Calculated properties

At the r2SCAN with HSE06 band edges level, a tantalum vacancy defect in titanite-type CaAlTaO₅ shows a charge-state transition level (4−/5−) referenced to the VBM of 3.15 eV and a charge-state transition level (4−/5−) under the CBM of 2.40 eV. At the DFT-HSE06 level, silicon-site phosphorus in AgAlSiSe₄ (space group I4̄) shows a charge-state transition level (+/0) referenced to the VBM of 1.70 eV, a charge-state transition level (+/0) under the CBM of 1.24 eV, a charge-state transition level (0/−) referenced to the VBM of 1.89 eV and a charge-state transition level (0/−) under the CBM of 1.05 eV. According to DD-RSH-CAM, an interstitial hydrogen atom in SrBe₂N₂ (space group I4/mcm) has a charge-state transition level (+/−) referenced to the VBM of 2.86 eV and a charge-state transition level (+/−) under the CBM of 0.98 eV. According to r2SCAN with HSE06 band edges, a titanium-on-germanium antisite defect in TiGeO₄ (space group P2₁/c) (remark: further charges may be stable) has a charge-state transition level (2+/0) referenced to the VBM of 0.05 eV and a charge-state transition level (2+/0) under the CBM of 3.17 eV. According to DFT-HSE06, a silicon vacancy defect in Cu₂CdSiSeS₃ (space group Cm) has a charge-state transition level (2−/3−) referenced to the VBM of 1.61 eV, a charge-state transition level (2−/3−) under the CBM of 0.48 eV, a charge-state transition level (3−/4−) referenced to the VBM of 2.03 eV and a charge-state transition level (3−/4−) under the CBM of 0.06 eV. At the r2SCAN+rVV10 with HSE06 band edges level, selenium-site nitrogen in ordered CuIn₀.₅Ga₀.₅TeSe (space group C2) shows a charge-state transition level (0/−) referenced to the VBM of 0.03 eV and a charge-state transition level (0/−) under the CBM of 0.94 eV. According to DD-RSH-CAM, Li on Sr's site in SrSiO3 (space group P-1) (site 2i at 0.41 0.77 0.35) (remark: further charges may be stable) has a charge-state transition level (0/−) referenced to the VBM of 2.41 eV and a charge-state transition level (0/−) under the CBM of 6.15 eV. At the r2SCAN with HSE06 band edges level, a zirconium vacancy defect in Zr₂ON₂ (space group P1) (site 1a at 0.79 0.32 0.04) (remark: further charges may be stable) shows a charge-state transition level (4+/3+) referenced to the VBM of 1.01 eV, a charge-state transition level (4+/3+) under the CBM of 1.64 eV, a charge-state transition level (3+/2+) referenced to the VBM of 1.03 eV, a charge-state transition level (3+/2+) under the CBM of 1.62 eV, a charge-state transition level (2+/4−) referenced to the VBM of 1.26 eV and a charge-state transition level (2+/4−) under the CBM of 1.39 eV. At the DFT-HSE06 level, oxygen-site fluorine in zinkosite (ZnSO₄) (site 4c at 0.13 0.25 0.77) (remark: By its imaginary polar vibration the perfect crystal would distort at 0 K, and these numbers are for the undistorted form) shows a charge-state transition level (+/−) referenced to the VBM of 3.52 eV and a charge-state transition level (+/−) under the CBM of 2.71 eV. At the r2SCAN with HSE06 band edges level, C on Sb's site in Ca3SbBO3 (space group P63/mmc) shows a charge-state transition level (2+/+) referenced to the VBM of 0.03 eV, a charge-state transition level (2+/+) under the CBM of 2.87 eV, a charge-state transition level (+/0) referenced to the VBM of 0.72 eV, a charge-state transition level (+/0) under the CBM of 2.18 eV, a charge-state transition level (0/−) referenced to the VBM of 1.33 eV and a charge-state transition level (0/−) under the CBM of 1.57 eV. At the DFT-HSE06 level, the complex formed by germanium-site aluminum and an oxygen vacancy defect in alpha-quartz GeO₂ (space group P3₁21) (remark: a lower state of Al_Ge–v_O(+2) may be missing) shows a charge-state transition level (2+/+) referenced to the VBM of 0.45 eV and a charge-state transition level (2+/+) under the CBM of 5.01 eV. According to r2SCAN with HSE06 band edges, an interstitial hydrogen atom in Lu₃ScO₆ (space group R3̄) has a charge-state transition level (+/−) referenced to the VBM of 3.54 eV and a charge-state transition level (+/−) under the CBM of 2.41 eV.